When tetragonal BeCdGe2P4 (I-42m, tetragonal) is calculated with r²SCAN, the ΔE_f is -0.20 eV atom⁻¹. We ran r²SCAN on hexagonal Mg3NiGa3 (P-62m, hexagonal) and found that its ΔE_f is -0.10 eV atom⁻¹.